Simulation summary

- O vacancy–H complex in the interface region of Al$_{2}$O$_{3}$ on the As-terminated (001) surface of In$_{0.5}$Ga$_{0.5}$As, 5.2 Å into the amorphous Al2O3 from interface 1, the upper As-terminated (001) face of In0.5Ga0.5As against Al2O3: HSE06 (remark: one site in one model; one charge is only metastable; the passivant doesn't stay bonded at the defect; includes a wider rearrangement of the stack; this method missed its lab check) +3/+1 CTL relative to the In$_{0.5}$Ga$_{0.5}$As VBM -0.49 eV